Computed values

At the r2SCAN level, TaNiRuIr (Pmmm, No. 47) shows an elastic constant C11 of 426 GPa, an elastic constant C12 of 238 GPa, an elastic constant C13 of 243 GPa, an elastic constant C22 of 447 GPa, an elastic constant C23 of 180 GPa and an elastic constant C33 of 470 GPa.
According to r2SCAN with spin–orbit coupling, P2N6H10S (P21/c, No. 14) has an energy separation of the spin-split valence bands of 0.00 meV, a spin-splitting coefficient αVB of 0.00 eV Å, a spin-orbit-induced spin splitting in the conduction band of 0.00 meV and a linear spin-splitting coefficient of the conduction band of 0.00 eV Å.